First-principles data

AuInS2 (space group R-3m) by r2SCAN meta-GGA (remark: doubtful) → hole mass (harmonic mean over directions) 0.617 m_e
ordered Al0.75Ga0.25SF (space group P3m1) by rVV10 → hole mass (harmonic mean over directions) 1.883 m_e, shear modulus (Hill average) 19.15 GPa, Young's modulus (Hill average) 48.82 GPa, elastic constant C11 96.48 GPa, elastic constant C12 32.74 GPa, elastic constant C13 17.62 GPa
gallium orthovanadate (space group P2/c) by PBEsol+U (remark: doubtful) → hole mass (harmonic mean over directions) 1.120 m_e
Li4CdN2 (space group R-3m) by r2SCAN meta-GGA → hole mass (harmonic mean over directions) 1.173 m_e
MgSnAs2 (space group Pna21) by DFT-LDA → hole mass (harmonic mean over directions) 0.173 m_e
K3MgCdBiO6 (space group C2) by HSEsol (remark: doubtful) → hole mass (harmonic mean over directions) 1.824 m_e
CsLiSeO4 (space group F-43m) by AM05 (remark: doubtful) → hole mass (harmonic mean over directions) 2.437 m_e
SrCa2Se3 (space group P-3m1) by DFT-LDA → hole mass (harmonic mean over directions) 0.361 m_e
ordered Ga0.75Al0.25As0.75Sb0.25 (space group R3m) by r2SCAN meta-GGA → hole mass (harmonic mean over directions) 0.129 m_e
ordered CdS0.6Te0.4 (space group I-4m2) by DFT (PBEsol) → hole mass (harmonic mean over directions) 0.176 m_e, shear modulus (Hill average) 15.58 GPa, Young's modulus (Hill average) 42.50 GPa, elastic constant C11 80.95 GPa, elastic constant C12 33.12 GPa
Sr2TeF2 (space group I4/mmm) by HLE17 → hole mass (harmonic mean over directions) 0.750 m_e
Ba2C3 (space group Pnnm) by PBEsol+D3(BJ) → hole mass (harmonic mean over directions) 1.016 m_e
ordered Al2S2Te0.5Se0.5 (space group Cm) by HLE17 (remark: doubtful) → hole mass (harmonic mean over directions) 0.472 m_e
ScAgO2 (space group P63/mmc), (0001) biaxial strain, ε∥ = +1%, ε⊥ = 0 by r2SCAN meta-GGA → hole mass (harmonic mean over directions) 1.839 m_e, energy relative to the unstrained cell 1.885 meV/atom, mean in-plane stress, positive in tension 2.765 GPa
Mg5STe4 (space group I-4) by r2SCAN meta-GGA → hole mass (harmonic mean over directions) 0.641 m_e
Ag2ZnSiSe4 (space group I-4) by DFT-LDA → hole mass (harmonic mean over directions) 0.254 m_e
W2CrSe4Te2 (space group P3m1) by r2SCAN meta-GGA (remark: not the ground state; doubtful) → hole mass (harmonic mean over directions) 1.485 m_e
Al3InSi2S2 (space group C2) by mBEEF (remark: doubtful) → hole mass (harmonic mean over directions) 0.709 m_e
CaGeTe2 (space group P4/mmm) by WC → hole mass (harmonic mean over directions) 0.130 m_e
BiAs3S6 (space group Pmc21) by r2SCAN+D3(BJ) → hole mass (harmonic mean over directions) 0.974 m_e, highest zone-centre vibration of the computed cell 384.8 cm⁻¹
ordered K0.5Li1.5O (space group Pn-3m) by r2SCAN meta-GGA (remark: doubtful) → hole mass (harmonic mean over directions) 4.778 m_e
P4SeS (space group P-1) by rVV10 (remark: doubtful: the gap is so narrow that the bands may be inverted) → hole mass (harmonic mean over directions) 0.581 m_e
Li3AgCl4 (space group I-42m) by r2SCAN meta-GGA (remark: doubtful) → hole mass (harmonic mean over directions) 2.731 m_e
ordered Hf0.25Zr0.25Ti0.5S2 (space group P3m1) by revTPSS → hole mass (harmonic mean over directions) 0.715 m_e
CuNbF6 (space group Fm-3m) by DFT-LDA (remark: doubtful) → hole mass (harmonic mean over directions) 2.230 m_e
YLiSTe (space group R-3m) by DFT-LDA → hole mass (harmonic mean over directions) 0.633 m_e
SnMoS4 (space group R3m) by r2SCAN+D3(BJ) (remark: doubtful: the gap is so narrow that the bands may be inverted) → hole mass (harmonic mean over directions) 0.840 m_e
TaAlF6 (space group Fm-3m) by DFT (PBEsol) → hole mass (harmonic mean over directions) 0.942 m_e, elastic constant C11 27.28 GPa, elastic constant C12 11.77 GPa, elastic constant C44 -0.10 GPa
Sr2OIBr (space group Ima2) by r2SCAN meta-GGA (remark: doubtful) → hole mass (harmonic mean over directions) 1.372 m_e
Na2HgTe2 (space group I4/mmm) by DFT-LDA (remark: doubtful) → hole mass (harmonic mean over directions) 0.659 m_e
ordered Mg0.5Hg0.5F2 (space group P4/mmm) by r2SCAN meta-GGA (remark: doubtful) → hole mass (harmonic mean over directions) 2.524 m_e
Ga3Al3P2As4 (space group P3m1) by DFT-LDA → hole mass (harmonic mean over directions) 0.206 m_e